DFT results

harmonic transition-state theory on optB88-vdW//rev-vdW-DF2 gives the reaction Zn(iPr-amd)* → Zn* + iPr-amd* on Cu(111) (iPr-amd: N,N'-diisopropylacetamidinate) (remark: the same calculation in rev-vdW-DF2 missed its lab check on barriers; the saddle has no imaginary mode on a rigid slab) a base-10 logarithm of the forward reaction rate constant in s⁻¹ at 200 °C of 5.6, a base-10 logarithm of the forward reaction rate constant in s⁻¹ at 300 °C of 6.5, a base-10 logarithm of the forward reaction rate constant in s⁻¹ at 400 °C of 7.1 and a log10 of the backward rate constant in site⁻¹ s⁻¹ at 300 °C and unit coverages of 11.3.

harmonic transition-state theory on r²SCAN+rVV10//rev-vdW-DF2 gives the dissociation of adsorbed SiCl₃OH into adsorbed SiCl₂OH and adsorbed Cl on the Ru/Si-terminated (110) surface of CsCl-type RuSi (remark: the same calculation in rev-vdW-DF2 missed its lab check on barriers) a base-10 logarithm of the forward reaction rate constant in s⁻¹ at 200 °C of 2.8, a base-10 logarithm of the forward reaction rate constant in s⁻¹ at 300 °C of 4.4, a base-10 logarithm of the forward reaction rate constant in s⁻¹ at 400 °C of 5.5, a log10 of the backward rate constant in site⁻¹ s⁻¹ at 300 °C and unit coverages of -2.3 and a log10 of the reactive sticking coefficient at 300 °C of -6.8.

ωB97X-D3(BJ) gives the transition state of the gas-phase silylation Ir(acac)(cod) + SiH4 → Ir(SiH3)(cod) + Hacac (singlet path, step 2 of 2; Hacac: acetylacetone (enol), acac: acetylacetonate, cod: 1,5-cyclooctadiene) an Ir-O internuclear distance for the bond broken in going from reactants to products of 2.02 Å, a MBO of the Ir–O bond that breaks in the reaction of 0.58, a H-Si internuclear distance for the bond broken in going from reactants to products of 2.56 Å, a MBO of the H–Si bond that breaks in the reaction of 0.06, a distance between the Ir and Si atoms that become bonded in the reaction of 2.35 Å and an Ir-Si Mayer bond order (bond formed by the reaction) of 0.96.

PBEsol ΔSCF on r²SCAN+rVV10 geometries gives a Cl atom (bonded to Ga; accepting 2 H bonds from O; one of 3 alike) of intact adsorbed GaCl3 on hydroxylated α-Al₂O₃(0001) termination with 15.3 μ-OH/nm² (0.73 nm⁻² coverage) (remark: its lab check passed, but had no case like this) a Cl 2p3/2 core-level binding energy (CLBE, from the surface's pre-adsorption vacuum level, aligned to one measured peak) of 203.76 eV.

ωB97M-V//ωB97X-D3(BJ) predicts that the dissociation of CoClBr₂⁻ into CoClBr and Br⁻ in the gas phase (remark: not checked against measurements) has a ΔE of dissociation at 0 K of 2.42 eV.

detailed balance with unit sticking on optB88-vdW//rev-vdW-DF2 predicts that H₂/C54-TiSi₂(111) (Si-terminated) (remark: the same calculation in rev-vdW-DF2 missed its lab check on binding energies) has a base-10 logarithm of the desorption rate constant in s⁻¹ at 200 °C of 11.2, a base-10 logarithm of the desorption rate constant in s⁻¹ at 300 °C of 11.1 and a base-10 logarithm of the desorption rate constant in s⁻¹ at 400 °C of 11.1.

a collision-limit estimate on ωB97M(2)//PBE0-D3(BJ) predicts that the gas-phase reaction TiCl3 → TiCl2 + Cl (remark: not checked against measurements) has a log10 of an upper bound on the high-pressure rate constant in s⁻¹ at 200 °C of -31.0, a log10 of an upper bound on the high-pressure rate constant in s⁻¹ at 300 °C of -22.6 and a log10 of an upper bound on the high-pressure rate constant in s⁻¹ at 400 °C of -16.8.

HSE06 ΔSCF on r²SCAN geometries gives a Ga atom (neighbours O at 1.82, 1.84, 1.85 and 1.99 Å; nearest metal Zn at 3.13 Å; 2.27 Å from the defect) at an O vacancy (charge +2; the missing O was bonded to 1 Ga and 2 Zn; nearest metals Zn at 2.2 Å, Ga at 2.3 Å, Zn at 2.5 Å, Zn at 3.1 Å and Ga at 3.7 Å) in amorphous InGaZnO4 of low density (5.53 g/cm³) (remark: not checked against measurements; a learned potential made the glass; without the cell's charged background, about 0.2 eV higher per unit of positive charge) a Ga 2p BE shift vs. mean Ga BE of the defect-free film of 0.09 eV.

PBEsol + Boltzmann transport with a constant mean free path gives HfCd (space group P4/nmm) (r2SCAN structure) (remark: the same calculation in r2SCAN missed its lab check) a single-band carrier concentration at 295 K from the absolute value of the mean RH of 2.09 ×10²² cm⁻³ and a Hall-effect mobility at 295 K per nm of carrier mean free path of 2.09 cm²/(V s).

r²SCAN gives wurtzite GaN co-doped with Mg (12.5% of cation sites) and Hf (12.5% of cation sites) (relaxed lattice parameters and positions (zero stress), one Ga₃₆Mg₆Hf₆N₄₈ SQS, no configurational averaging) (remark: not checked against measurements) a kt2 (electromechanical coupling) of 6.3 %.

PBEsol ΔSCF on r²SCAN+rVV10 geometries predicts that an O atom (in a molecule with no bond to the surface; bonded to H and C; accepting an H bond from O, donating an H bond to O) of intact adsorbed EtOH on a-SiO₂ (4.1 OH/nm²) (0.69 nm⁻² coverage) (remark: not checked against measurements; one small patch, and a learned potential made the glass; the surface is metastable, as it has a lower form) has a core-level O 1s binding-energy shift (relative to O bonded to H and C in gaseous EtOH) of -0.25 eV.

r²SCAN-D4//PBE0-D3(BJ) predicts that the gas-phase reaction TiI2 → TiI + I has a bond strength as the dissociation enthalpy at T = 298 K of 338.0 kJ mol⁻¹.

PBE0-D3(BJ)//ωB97X-D3(BJ) predicts that gas-phase MnI(CO)₃⁺ production via e⁻ + MnI(CO)₄ → MnI(CO)₃⁺ + CO + 2e⁻ (remark: not checked against measurements) has a thermodynamic energy threshold E_thr at 0 K of 8.39 eV.

r²SCAN predicts that Si-site Mg in β-Si₃N₄ (charge -2, atom: Si with 4 N at 1.65 to 1.75 Å, 2.9 Å from the defect) has a ground-state partial charge on silicon from Bader analysis of 3.09 e and a Si Bader charge variation ΔQ with respect to the perfect lattice of 0.01 e.

r²SCAN gives an O atom (of a hydroxyl; neighbours Zn at 2.04 Å (which has 5 O), In at 2.13 Å (6 O), In at 2.47 Å (4 O); H at 0.985 Å; 0.98 Å from the defect) at interstitial H (charge -1; as a hydroxyl; nearest metals Zn at 2.4 Å, In at 2.5 Å, In at 2.6 Å, In at 2.9 Å and In at 3.1 Å) in amorphous InGaZnO_x (In/Ga/Zn molar ratio 5/1/3) (remark: not checked against measurements; a learned potential made the glass; it may ionize in a larger cell; metals trap two of the electrons, and in HSE06 such forms are almost never as stable as charge +1; includes a lasting rearrangement of the glass; without the cell's charged background, about 0.2 eV higher per unit of positive charge; with the core hole its sign may differ) an initial-state O 1s core-level binding energy shift relative to the O average in the defect-free film of 0.66 eV and an initial-state ΔBE(O 1s) vs. the same atom without the defect of 1.27 eV.

PBE0-D3(BJ)/SMD//B3LYP-D4 with no outer waters predicts that the aqueous conversion of [Cd(C4H4O6)(H2O)5] (capped trigonal prismatic, singlet, ligand bound by 1 alcohol OH and 1 carboxyl O, protonated at alcohol O and coordinated alcohol O) to [Cd(C4H4O6)(H2O)4] (capped octahedral, singlet, ligand bound by 2 alcohol OH and 1 carboxyl O, protonated at coordinated alcohol O ×2) (balanced by liquid water; ligand, in any protonation state: L-tartrate) (remark: not checked against measurements) has a change in standard Gibbs free energy at 25 °C of -6.0 kJ mol⁻¹.